- orthorhombic CaAu$_4$Si$_2$ (Cmmm, No. 65): r2SCAN meta-GGA (remark: metallic, and in good metals electrons carry most of the heat) bulk over shear modulus 4.00, longitudinal sound speed 3.50 km/s, transverse sound speed 1.52 km/s, mean sound speed 1.71 km/s, Debye temperature 193 K, minimum lattice thermal conductivity 0.52 W/(m K)